formula; space group; system; method; remark; result
InN5Sc4; C2/m; ε_biax = +2% in the (001) plane; r2SCAN; doubtful; energy difference ΔE with respect to the unstrained lattice 11.43 meV atom⁻¹
Cr2Na4O7Tl2; P2/c; -; r2SCAN; -; largest on-site spin moment 1.860 Bohr magnetons